Crystal, Case, Functional, Remark, Result
gaseous HSO2, name: hydridodioxosulfur, ωB97X-D3(BJ), -, zero-point energy 0.448 eV
gaseous InMe2(NCO)⁻, "doublet, anion of: (isocyanato)dimethylindium", ωB97X-D3(BJ), -, zero-point energy 2.233 eV
gaseous SbH⁺, "doublet, cation of: antimony monohydride", ωB97X-D3(BJ), -, zero-point energy 0.127 eV; vibrational constant ω_e 2054 cm⁻¹
gaseous PMe2Ph, name: dimethyl(phenyl)phosphine, ωB97X-D3(BJ), -, zero-point energy 4.586 eV
gaseous RhCp(CO)(SMe2)⁻, "doublet, anion of: carbonyl(cyclopentadienyl)(dimethyl sulfide)rhodium", ωB97X-D3(BJ), -, zero-point energy 4.541 eV
gaseous ScHCl2⁻, "doublet, anion of: dichlorohydridoscandium", ωB97X-D3(BJ), -, zero-point energy 0.166 eV
gaseous Te(SiMe3)2⁻, "doublet, anion of: bis(trimethylsilyl)tellurium", ωB97X-D3(BJ), the ion is at best metastable, zero-point energy 6.040 eV
gaseous AlCl(SMe)⁻, "singlet, anion of: chloro(methanethiolato)aluminium", ωB97X-D3(BJ), -, zero-point energy 1.090 eV; lowest harmonic vibrational wavenumber 83 cm⁻¹; highest harmonic frequency ω_max 3119 cm⁻¹
gaseous [(LiH)2]⁺, "doublet, cation of: lithium hydride dimer", ωB97X-D3(BJ), -, zero-point energy 0.277 eV
gaseous NbBr⁺, "quartet, cation of: niobium monobromide", ωB97X-D3(BJ), -, zero-point energy 0.021 eV; vibrational constant ω_e 342 cm⁻¹
gaseous CH2FCF2⁻, "singlet, in loosely held pieces, anion of: 1,1,2-trifluoroethyl radical", ωB97X-D3(BJ), -, zero-point energy 0.982 eV; lowest harmonic vibrational wavenumber 85 cm⁻¹; highest harmonic frequency ω_max 3205 cm⁻¹
gaseous RuCp(CO)⁻, "triplet, anion of: carbonyl(cyclopentadienyl)ruthenium", ωB97X-D3(BJ), -, zero-point energy 2.467 eV